Compound & Symmetry & System & Functional & Mean distance to the nearest neighbour [Å] & Shortest distance from Cu to its first shell of neighbours [Å] & Longest distance from Cu to its first shell of neighbours [Å] \\
\hline
Sr2Cu3O5 & Cmmm & +1.6% uniaxial strain along [100], other dimensions held & r2SCAN meta-GGA & 2.050 & 1.884 & 1.990 \\